First-principles data

Task: estimate the r2SCAN result for Cs2MgAu4 in Pnma.
Answer: total magnetic moment per atom 0.00 Bohr magnetons per atom

Q: What does r2SCAN+rVV10 give for Co2Sb2Se5 in Pmn2_1 (remark: the magnetic order is undecided)?
A: The maximum local moment m_max is 1.13 Bohr magnetons, the magnetization is 0.06 T, the spin polarization ratio at the Fermi energy (absolute value) is 76 % and the magnetic energy difference ΔE = E_other − EFM (lowest-energy other order) is 0.0 meV per magnetic atom.

Q: What does r2SCAN give for TbV4Fe8 in I4/mmm?
A: The mean atomic volume is 13.6 Å³/atom.

Q: What does r2SCAN+U give for CdFeInTiO6 in Pmn21?
A: The mean atomic volume is 12.1 Å³/atom.

Task: estimate the r2SCAN+rVV10 result for LaGeNbSe5 in P1.
Answer: density 5.50 g/cc, E_hull (compound itself excluded from the hull) 67 meV atom⁻¹, atomisation energy per atom 4.72 eV per atom and density of states at the Fermi level 0.13 per eV per atom

Task: estimate the r2SCAN result for the Fe4Ru3Pd(11-20) surface in P-6m2.
Answer: surface energy σ 2.31 J m⁻²

Q: What does r2SCAN give for Sr3ZrO5 in Pnma?
A: The total magnetic moment per atom is 0.00 Bohr magnetons per atom.

Task: estimate the PBEsol result for Co3ZnAl2 in P4/mmm.
Answer: compression modulus 193 GPa

Task: estimate the r2SCAN result for MnNi2 in I4/mmm.
Answer: total magnetic moment per atom 0.00 Bohr magnetons per atom

Q: What does r2SCAN give for Ni9Ge in P-1?
A: The density is 9.29 g/cc, the E_hull (compound itself excluded from the hull) is 31 meV atom⁻¹, the atomisation energy per atom is 4.64 eV per atom and the density of states at the Fermi level is 1.14 per eV per atom.

Q: What does r2SCAN give for the TcAs4(001) surface in P-1?
A: The workfunction is 5.09 eV.

Q: What does r2SCAN give for TaV2In in R-3m?
A: The E_form is -0.06 eV per atom.

Q: What does r2SCAN+rVV10 give for Ag2ZnSb in Pnma?
A: The E_form is 0.07 eV per atom.

Q: What does r2SCAN+U give for Al2Ti3O5 in P-1?
A: The E_form is -2.66 eV per atom.

Q: What does r2SCAN+rVV10 give for LaTa2NbN6 in P-1?
A: The mean atomic volume is 14.0 Å³/atom.

Q: What does r2SCAN give for Fe2Al2Ge in I4/mmm?
A: The compression modulus is 119 GPa.